With PBE, we obtain for Ba$_3$Al$_2$Si$_2$ (Immm) an energy of formation of -0.38 eV/atom. With PBE, we obtain for LaYScAlO$_6$ (R3) (remark: doubtful) a mean electron mass of 1.92 m_e. Calculations on iron monoboride(001) (Pnma) (thickness t = 4.0 Å) with PBEsol yield a density of states within about 0.2 eV of the Fermi level of 0.412 states/eV per atom, a spin polarisation near the Fermi level of -34.08 % and a largest spin moment on one atom of 2.309 μB. With SevenNet-0 (machine-learned potential), we obtain for P substituting for N in cubic zirconium nitride (substituted fraction x = 1/16) a substitution energy of 2.51 eV. With r2SCAN, we obtain for ordered InP$_{0.5}$As$_{0.5}$(11$\bar{2}$0) (R$\bar{3}$m) (thickness t = 3.9 Å) a density of states within about 0.2 eV of the Fermi level of 0.206 states/eV per atom. Calculations on an isolated sheet of GeBi$_2$Te$_4$ (R$\bar{3}$m) (N = 2 layers) with vdW-DF-C09 yield an electron affinity of 4.21 eV. Calculations on δ-hafnium nitride(001) (thickness t = 6.7 Å) with PW91 (remark: doubtful: it includes the strain energy of another functional's geometry) yield a surface energy of 1.41 J/m2. With HSE06, we obtain for an isolated sheet of Na$_2$ReI$_3$Br$_3$ (remark: doubtful: it includes the strain energy of another functional's geometry) an energy of mixing from Na2ReI6 and Na2ReBr6 as such sheets of 2.844 meV/atom. Calculations on GeSb2Se2Te2 (R3m) with LDA+SOC (remark: doubtful: it includes the strain energy of another functional's geometry) yield an energy of formation of -0.15 eV/atom. Calculations on Mg2Zn2S3Te (Amm2) with MACE-MPA-0 (machine-learned potential) yield a volume of 24.1 Å³/atom. With PBEsol, we obtain for a neutral vacancy on the H sublattice (4-fold site) in TiNbH$_4$ (R$\bar{3}$m) (24-atom supercell) a mean outward shift of the defect site's first shell of neighbours of -0.028 Å and a largest shift of a host atom of 0.029 Å. Calculations on C substituting for N (site 1 of 2) in β-Si3N4 (P63/m) (1 in 24) with PBEsol yield a net spin moment of the cell of 1 μB and a largest spin moment on one atom of 0.364 μB. Calculations on ordered PtSi$_{0.5}$Ge$_{0.5}$(010) (Pmc2$_1$) (thickness t = 6.1 Å) with PET-OMat-S (machine-learned potential) yield a surface energy of 1.44 J/m2. With BLYP, we obtain for MgSi(010) (P$\bar{1}$) (thickness t = 5.8 Å) a work function of 2.93 eV. With rev-vdW-DF2, we obtain for Bi substituting for W (next to 6 Te) in WSeTe (P$\bar{6}$m2) ((0001)-oriented, in-plane biaxial strain of -0.5%, 1 of 8 sites doped) (remark: doubtful) a substitution energy of 2.49 eV. With HSE06, we obtain for a slab cut parallel to the (110) plane of lead sulfide (ca. 8 Å thick, outermost lead exchanged for zinc) an electron affinity of 4.73 eV.